Computed values

With transition-state theory on rev-vdW-DF2//r²SCAN+rVV10, we obtain for bis(tert-butylimido)bis(dimethylamido)molybdenum adsorbed on a full inhibitor layer of acetic acid (bound by AcOH + OH* → C2H3O2* + H2O; 3.4 per nm²) on a-SiO2 (4.1 OH/nm²) (1.45 nm² cell) (remark: not checked against measurements; one patch of a glass that a learned potential made; the slab has a lower form; with estimated vibrations) a log10 of the molecular desorption rate constant in s⁻¹ at 150 °C of 11.8.
With transition-state theory on optB88-vdW//r²SCAN+rVV10, we obtain for tricarbonyl(trimethylenemethane)ruthenium adsorbed on a full inhibitor layer of butylphosphonic acid (bound by BuPO3H2 → PC4H10O3* + ½ H2; 5.4 per nm²), less one molecule per cell, on bare copper(111) (1.48 nm² cell) (remark: not checked against measurements; the reference layer relaxed to a lower form; with estimated vibrations) a log10 of the molecular desorption rate constant in s⁻¹ at 150 °C of 11.9 and a log10 of the molecular desorption rate constant in s⁻¹ at 250 °C of 13.0.
With transition-state theory on r²SCAN+rVV10, we obtain for tetrakis(dimethylamido)hafnium adsorbed on a full inhibitor layer of bis(dimethylamino)dimethylsilane (bound by SiMe2(NMe2)2 → SiC6H17N2* + ½ H2; 2.0 per nm²) on bare molybdenum(110) (1.54 nm² cell) (remark: not checked against measurements; with estimated vibrations) a log10 of the molecular desorption rate constant in s⁻¹ at 150 °C of 12.3.
With transition-state theory on rev-vdW-DF2//r²SCAN+rVV10, we obtain for bis(tert-butylimido)bis(dimethylamido)molybdenum adsorbed on a full inhibitor layer of acetylacetone (enol) (bound by Hacac + OH* → C5H7O2* + H2O; 3.6 per nm²) on a-Al2O3 (7.2 OH/nm²) (1.11 nm² cell) (remark: not checked against measurements; crowded by its periodic images; one patch of a glass that a learned potential made; the slab has a lower form; with estimated vibrations) a log10 of the molecular desorption rate constant in s⁻¹ at 150 °C of 12.0.
Calculations on (cyclopentadienyl)tris(dimethylamido)hafnium adsorbed on a full inhibitor layer of butanal (bound by butanal → C4H7O* + ½ H2; 3.8 per nm²), less one molecule per cell, on bare ruthenium(0001) (1.57 nm² cell) with transition-state theory on rev-vdW-DF2//r²SCAN+rVV10 (remark: not checked against measurements; the inhibitors move aside, over an unknown barrier; with estimated vibrations) yield a log10 of the molecular desorption rate constant in s⁻¹ at 150 °C of 11.6.
With transition-state theory on rev-vdW-DF2//r²SCAN+rVV10, we obtain for tetrakis(dimethylamido)hafnium adsorbed on a full inhibitor layer of (dimethylamino)trimethylsilane (bound by SiMe3(NMe2) → SiC5H14N* + ½ H2; 2.0 per nm²) on bare cobalt(0001) (1.47 nm² cell) (remark: not checked against measurements; with estimated vibrations) a log10 of the molecular desorption rate constant in s⁻¹ at 150 °C of 11.8.
Calculations on (cyclopentadienyl)tris(dimethylamido)hafnium adsorbed on a full inhibitor layer of butanoic acid (bound by nPrCOOH + OH* → C4H7O2* + H2O; 5.0 per nm²) on amorphous HfO2 with 6.7 OH per nm² (1.19 nm² cell) with transition-state theory on rev-vdW-DF2//r²SCAN+rVV10 (remark: not checked against measurements; one patch of a glass that a learned potential made; with estimated vibrations) yield a log10 of the molecular desorption rate constant in s⁻¹ at 150 °C of 12.8.
Calculations on bis(cyclopentadienyl)dimethylhafnium adsorbed on a full inhibitor layer of ethanol (bound by EtOH → C2H5O* + ½ H2; 6.7 per nm²), less one molecule per cell, on bare tungsten(110) (1.48 nm² cell) with transition-state theory on rev-vdW-DF2//r²SCAN+rVV10 (remark: not checked against measurements; the reference layer relaxed to a lower form; with estimated vibrations) yield a log10 of the molecular desorption rate constant in s⁻¹ at 150 °C of 12.4.